First-principles data

Crystal & Symmetry & Functional & Result \\
\hline
triclinic CsSnSeS$_{2}$ & P$\bar{1}$, triclinic & r2SCAN+rVV10 & mean Bader basin volume (Cs) 38.1 Å³; mean Bader basin volume (Sn) 17.2 Å³; mean Bader basin volume (Se) 33.0 Å³; mean Bader basin volume (S) 33.5 Å³ \\
monoclinic Rb$_{2}$Cu$_{3}$CrF$_{12}$ & C2/m, monoclinic & r2SCAN+U & mean Bader basin volume (Rb) 29.3 Å³; mean Bader basin volume (Cu) 9.1 Å³; mean Bader basin volume (Cr) 6.3 Å³; mean Bader basin volume (F) 14.7 Å³ \\
tetragonal La$_{2}$Cu$_{3}$Zn$_{4}$Al & P$\bar{4}$m2, tetragonal & r2SCAN meta-GGA & mean Bader basin volume (La) 22.5 Å³; mean Bader basin volume (Cu) 17.8 Å³; mean Bader basin volume (Zn) 18.5 Å³; mean Bader basin volume (Al) 13.8 Å³ \\
orthorhombic Ta$_{2}$NbRh & Ama2, orthorhombic & r2SCAN meta-GGA & mean Bader basin volume (Ta) 16.0 Å³; mean Bader basin volume (Nb) 15.1 Å³; mean Bader basin volume (Rh) 20.9 Å³ \\
orthorhombic CuNiGeS$_{4}$ & Imma, orthorhombic & r2SCAN meta-GGA & mean Bader basin volume (Cu) 13.5 Å³; mean Bader basin volume (Ni) 9.7 Å³; mean Bader basin volume (Ge) 10.8 Å³; mean Bader basin volume (S) 20.9 Å³ \\
monoclinic Rb$_{2}$Ag$_{2}$NpTe$_{4}$ & C2/m, monoclinic & r2SCAN+rVV10 & mean Bader basin volume (Rb) 28.9 Å³; mean Bader basin volume (Ag) 22.1 Å³; mean Bader basin volume (Np) 22.2 Å³; mean Bader basin volume (Te) 43.2 Å³ \\
monoclinic NiNb$_{4}$C$_{2}$S$_{4}$ & P2/m, monoclinic & r2SCAN meta-GGA & mean Bader basin volume (Ni) 10.0 Å³; mean Bader basin volume (Nb) 11.7 Å³; mean Bader basin volume (C) 12.0 Å³; mean Bader basin volume (S) 20.3 Å³ \\
orthorhombic Sr(OH)At & Pnma, orthorhombic & r2SCAN meta-GGA & mean Bader basin volume (Sr) 19.7 Å³; mean Bader basin volume (O) 17.7 Å³; mean Bader basin volume (H) 3.2 Å³; mean Bader basin volume (At) 54.0 Å³ \\
LaAuZn2Al & Imm2 & r2SCAN meta-GGA & mean Bader basin volume (La) 22.6 Å³; mean Bader basin volume (Au) 29.4 Å³; mean Bader basin volume (Zn) 18.4 Å³; mean Bader basin volume (Al) 12.4 Å³ \\
ZrNb4Ru5 & P4/mmm & r2SCAN meta-GGA & mean Bader basin volume (Zr) 12.9 Å³; mean Bader basin volume (Nb) 13.4 Å³; mean Bader basin volume (Ru) 18.9 Å³ \\
tetragonal Y$_{2}$Ni$_{4}$SnGe$_{3}$ & P$\bar{4}$m2, tetragonal & r2SCAN meta-GGA & mean Bader basin volume (Y) 15.3 Å³; mean Bader basin volume (Ni) 15.0 Å³; mean Bader basin volume (Sn) 19.6 Å³; mean Bader basin volume (Ge) 18.3 Å³ \\
Y3Zn4Sn2 & C2/m & r2SCAN meta-GGA & mean Bader basin volume (Y) 16.9 Å³; mean Bader basin volume (Zn) 20.4 Å³; mean Bader basin volume (Sn) 32.8 Å³ \\